Computed values

According to BLYP, TaMo<sub>2</sub>N<sub>3</sub> (Amm2) (remark: doubtful: it includes the strain energy of another functional's geometry) has a formation energy of -0.7 eV/atom.